MACE-MPA-0+D3(BJ) (machine-learned potential) gives ordered LiTa<sub>0.5</sub>Nb<sub>0.5</sub>O<sub>3</sub> in R-3, no. 148 (+4.5% [0001] uniaxial strain) an energy relative to the unstrained structure of 13.36 meV/atom and a uniaxial stress σ (positive in tension) of 9.131 GPa.

DFT-PBE predicts that Na2HCl in R-3m (-1% biaxial strain in the (10-10) plane) has an energy relative to the unstrained structure of 0.562 meV/atom and a mean in-plane stress σ<sub>∥</sub> (positive = tensile) of -0.413 GPa.

MACE-MPA-0 (machine-learned potential) predicts that rocksalt nickel oxide (+0.8% (110) biaxial strain) (remark: not the ground state) has an energy relative to the unstrained structure of 1.523 meV/atom and a mean in-plane stress σ<sub>∥</sub> (positive = tensile) of 3.183 GPa.

DFT-PBEsol predicts that LiInO<sub>2</sub> (lithium indium oxide) in I4<sub>1</sub>/amd, no. 141 (under uniaxial strain of +2% in the [001] direction, other dimensions fixed) has an energy relative to the unstrained structure of 1.135 meV/atom and a uniaxial stress σ (positive in tension) of 1.588 GPa.

DFT-PBEsol predicts that double perovskite barium zinc tungstate (+2.4% [110] uniaxial strain) has an energy relative to the unstrained structure of 3.634 meV/atom and a uniaxial stress σ (positive in tension) of 3.747 GPa.

DFT-PBEsol predicts that ordered Cd<sub>0.5</sub>Mg<sub>0.5</sub>S<sub>0.5</sub>Se<sub>0.5</sub> in P3m1, no. 156 (-0.75% (0001) biaxial strain) has an energy relative to the unstrained structure of 0.807 meV/atom and a mean in-plane stress σ<sub>∥</sub> (positive = tensile) of -0.651 GPa.

MACE-MPA-0 (machine-learned potential) predicts that In3Ga2AlN6 in Cm (+1.2% shear strain between [001] and [010]) has an energy relative to the unstrained structure of 0.370 meV/atom and a shear stress component of 0.725 GPa.

DFT-PBE predicts that InGa2AlSb4 in Cm (+1.5% uniaxial strain along [100], other dimensions held) has an energy relative to the unstrained structure of 1.805 meV/atom and a uniaxial stress σ (positive in tension) of 1.260 GPa.

PW91 predicts that Ag3 Au1 Cu2 Sn2 in Pm, no. 6 (+1.5% (010) biaxial strain) (remark: doubtful) has an energy relative to the unstrained structure of 2.226 meV/atom.

PET-OMAD-S (machine-learned potential) predicts that Co2 Pd1 Pt1 Si2 in P-4m2, no. 115 (+4.5% [001] uniaxial strain) has an energy relative to the unstrained structure of 20.86 meV/atom and a uniaxial stress σ (positive in tension) of 10.70 GPa.

PET-OMat-S (machine-learned potential) predicts that SiGe in P3m1 (+0.75% uniaxial strain along [0001]) has an energy relative to the unstrained structure of 0.621 meV/atom and a uniaxial stress σ (positive in tension) of 1.188 GPa.

DFT-r2SCAN predicts that delafossite LaCuO2 in R-3m (+0.75% biaxial strain in the (0001) plane) has an energy relative to the unstrained structure of 1.080 meV/atom and a mean in-plane stress σ<sub>∥</sub> (positive = tensile) of 1.262 GPa.

MACE-MPA-0 (machine-learned potential) gives C8 Ta5 Zr3 in R-3m, no. 166 (+0.8% [0001] uniaxial strain) an energy relative to the unstrained structure of 1.160 meV/atom and a uniaxial stress σ (positive in tension) of 3.940 GPa.

PBE+D4 gives In5P4As in I-4m2 (+1.5% biaxial strain in the (001) plane) an energy relative to the unstrained structure of 2.938 meV/atom and a mean in-plane stress σ<sub>∥</sub> (positive = tensile) of 1.169 GPa.

PET-OMAD-S (machine-learned potential) gives ordered W<sub>0.5</sub>Mo<sub>0.5</sub>Si<sub>2</sub> in Cmmm, no. 65 (+3% (100) biaxial strain) an energy relative to the unstrained structure of 35.85 meV/atom and a mean in-plane stress σ<sub>∥</sub> (positive = tensile) of 13.45 GPa.

DFT-r2SCAN predicts that GaP (gallium phosphide) in R-3m, no. 166 (+0.5% (11-20) biaxial strain) has an energy relative to the unstrained structure of 0.606 meV/atom and a mean in-plane stress σ<sub>∥</sub> (positive = tensile) of 0.947 GPa.

PET-MAD-S 1.6 (machine-learned potential) predicts that ordered In<sub>0.6</sub>Al<sub>0.2</sub>Ga<sub>0.2</sub>As in Cm, no. 8 (-0.5% [010] uniaxial strain) has an energy relative to the unstrained structure of 0.163 meV/atom and a uniaxial stress σ (positive in tension) of -0.404 GPa.

DFT (LDA) predicts that cesium silver antimony bromide double perovskite (-3% (001) biaxial strain) has an energy relative to the unstrained structure of 15.49 meV/atom and a mean in-plane stress σ<sub>∥</sub> (positive = tensile) of -2.760 GPa.

DFT-PBEsol predicts that LiGaS<sub>2</sub> (lithium thiogallate) in P-3m1, no. 164 (-1.5% (0001) biaxial strain) has an energy relative to the unstrained structure of 4.587 meV/atom and a mean in-plane stress σ<sub>∥</sub> (positive = tensile) of -3.008 GPa.

PET-OMat-S (machine-learned potential) gives Ag1 Cl2 Cu1 in P3m1, no. 156 (+2.4% (0001) biaxial strain) an energy relative to the unstrained structure of 2.811 meV/atom and a mean in-plane stress σ<sub>∥</sub> (positive = tensile) of 0.821 GPa.

PET-OMat-S (machine-learned potential) predicts that K1 Li1 Se1 in P4/nmm, no. 129 (under uniaxial strain of +1.6% in the [100] direction, other dimensions fixed) has an energy relative to the unstrained structure of 0.919 meV/atom and a uniaxial stress σ (positive in tension) of 0.733 GPa.

PET-OMat-S (machine-learned potential) predicts that RuRhCo6 in Pmm2 (+3.6% shear strain between [010] and [001]) has an energy relative to the unstrained structure of 4.424 meV/atom and a shear stress component of 3.283 GPa.

DFT-PBE predicts that a two-dimensional crystal of SnS<sub>2</sub> (tin disulfide) (-1.6% uniaxial strain along the shortest lattice vector) has an energy relative to the unstrained structure of 2.411 meV/atom and a σ<sub>2D</sub> (uniaxial, tensile positive) of -1.136 N/m.

MACE-MPA-0 (machine-learned potential) predicts that AlF<sub>3</sub> (aluminum fluoride) in Pm-3m, no. 221 (-0.75% (111) biaxial strain) has an energy relative to the unstrained structure of 0.916 meV/atom and a mean in-plane stress σ<sub>∥</sub> (positive = tensile) of -1.628 GPa.